Simulation summary

Calculations on the gas-phase dissociative ionization e⁻ + As(SiMe3)Cl2 → AsCl2⁺ + SiMe3 + 2 e⁻ with B2GP-PLYP-D3(BJ)//ωB97X-D3(BJ) (remark: not checked against measurements) yield a 0 K thermochemical threshold energy of 11.38 eV.
Calculations on polar Pca2₁ Hf0.5Zr0.5O2 containing In on 18.8% of cation sites together with compensating O-site vacancies on 4.69% of O sites (stress-free cell, one SQS of composition Hf13Zr13In6O61, uniform +P to -P reversal, polar ↔ spacer layers) with r2SCAN meta-GGA (remark: the same calculation in r2SCAN+rVV10 missed its lab check; the polar phase is strongly distorted; a more distorted form of the stress-free polar phase is lower; real films switch at far lower fields) yield an intrinsic coercive field from max. dE/dP along the path, forward switching of 10.9 MV/cm and an intrinsic E_c from the steepest slope of the path (backward) of 7.2 MV/cm.
Calculations on gaseous Ta(NEt)Cl3⁺ (doublet, cation of: trichloro(ethylimido)tantalum) with ωB97X-D3(BJ) yield a lowest Hirshfeld spin population among the chlorine atoms of -0.01 and a maximum Hirshfeld spin population on a single Cl atom of 0.05.
Calculations on interstitial O in amorphous InGaZnO4 (cooled at 3 K/ps) (at a site where it rests at charge 0 as a peroxide ion, with O bonded to Ga at 1.92 Å, In at 2.22 Å, and O bonded to Ga at 1.94 Å, In at 2.14 Å, Fermi level at the conduction band minimum, against ½O2) with DD-PBE0 (remark: a learned potential made the glass; not checked against measurements, and a related check on crystals missed; a single hole may be bound too weakly; one site in one model) yield an energy required to form the defect in charge state -1 of 0.12 eV.
With HSE06-D3(BJ)//r2SCAN+rVV10, we obtain for the reaction N-H* + ZrCl4 → N-ZrCl3* + HCl (first ligand exchange) on α-cristobalite SiO2(101) with 4.9 NH2 per nm² (1.63 nm² cell) (remark: r2SCAN+rVV10 missed its lab check on barriers; the surface is metastable, as it has a lower form) an activation energy from the adsorbed state of 1.15 eV, a ΔE‡ relative to separated reactants of -0.64 eV, a transition-state energy relative to the adsorbed products of 0.08 eV and a largest energy rise from any state to any later state along the reaction coordinate, including product desorption of 1.39 eV.
Calculations on wurtzite AlN with Y on 33.3% of the cation sites (stress-free, one quasi-random Al32Y16N48 cell) with GGA-PBEsol yield a piezoelectrically stiffened longitudinal sound velocity along the c axis of 7.77 km/s.
Calculations on the reaction [C6H5S]* + Ru(tmm)(CO)3 → [C6H5S]Ru(tmm)(CO)2* + CO (Ru(tmm)(CO)3 = tricarbonyl(trimethylenemethane)ruthenium) at a full inhibitor layer of benzenethiol (bound by PhSH → C6H5S* + ½ H2; 2.8 per nm²), less one molecule per cell, on clean (100)-oriented TiN surface (A = 1.78 nm² per cell) with rev-vdW-DF2//r2SCAN+rVV10 (remark: not checked against measurements) yield a reaction energy to the adsorbed products, relative to the separated reactants of 0.33 eV and a reaction energy including product desorption, relative to the separated reactants of 0.53 eV.
With transition-state theory on optB88-vdW//r2SCAN+rVV10 (no better than guessing on published processes), we obtain for the initial uptake of tricarbonyl(trimethylenemethane)ruthenium after the inhibitor (dimethylamino)trimethylsilane (100 Pa; a full layer wherever it stays) on bare Ru(0001) versus amorphous Si2N2O with 1.7 NH2, 3.4 OH and 3.4 NH per nm² (10 Pa precursor partial pressure) (remark: r2SCAN+rVV10 missed its lab check on sticking probabilities; first steps on ideal surfaces, not a film's selectivity; one patch of a glass that a learned potential made; the slab has a lower form; this approach missed its lab check on selectivity; uptake on Ru(0001) is rough; uptake on Si2N2O is rough) a base-10 logarithm of the uptake rate on Ru(0001) relative to Si2N2O at 150 °C of 15.3, a base-10 logarithm of the uptake rate on Ru(0001) relative to Si2N2O at 250 °C of 12.1 and a base-10 logarithm of the uptake rate on Ru(0001) relative to Si2N2O at 350 °C of 9.9.
Calculations on H_i-O_i in baddeleyite (ZrO2) (ground-state structure at each charge state q) with HSE06 hybrid DFT (remark: the pair may not be bound; not checked against measurements) yield an ε(−1/−3) − E_v of 4.62 eV, a pressure coefficient of ε(-1/-3) − E_V of 9 meV/GPa and a pressure coefficient of E_C − ε(-1/-3) of -13 meV/GPa.
Calculations on the fcc Ir(111) / 4 atomic planes of Mo2N (fcc metal with ordered N in half of its octahedral holes)(001) / fcc Ir(111) junction (lowest layer named first, shared in-plane supercell holding 17:6:17 surface cells, peak strain 2.1%, angle between close-packed rows across the lower interface 4°, across the upper 4°, metal on both sides oriented alike) with r2SCAN meta-GGA (remark: an idealized interface; a layer is distorted or partly rebuilt; a lower structure may exist) yield an interface spacing between the bottom Ir and Mo2N of 2.38 angstrom, a shortest Ir-N contact at the bottom Mo2N-on-Ir interface of 2.83 angstrom and a shortest Ir-Mo contact at the bottom Mo2N-on-Ir interface of 2.46 angstrom.
Calculations on 5L-WSe2 in the AbA/CaC/AcA/CaC/AbA stacking configuration (stacking listed bottom to top, anions in uppercase) with rev-vdW-DF2 (remark: not checked against measurements) yield an interlayer distance between the facing atomic planes of layers 1 and 2 from the bottom of 3.186 angstrom, an interlayer distance between the facing atomic planes of layers 2 and 3 from the bottom of 3.179 angstrom, an interlayer distance between the facing atomic planes of layers 3 and 4 from the bottom of 3.179 angstrom and an interlayer distance between the facing atomic planes of layers 4 and 5 from the bottom of 3.186 angstrom.
With GGA-PBEsol, we obtain for randomly distributed P_Si substitutional defects in WSi2 (No. 139) (18% of Si sites, equivalent to 12.2 per 100 total lattice sites) a minimum interatomic distance r_min for P-P pairs of 2.63 angstrom, a smallest separation between any phosphorus atom and its nearest tungsten neighbour of 2.52 angstrom, a smallest separation between any phosphorus atom and its nearest silicon neighbour of 2.57 angstrom, a minimum interatomic distance r_min for W-W pairs of 3.11 angstrom, a smallest separation between any tungsten atom and its nearest silicon neighbour of 2.56 angstrom and a minimum interatomic distance r_min for Si-Si pairs of 2.55 angstrom.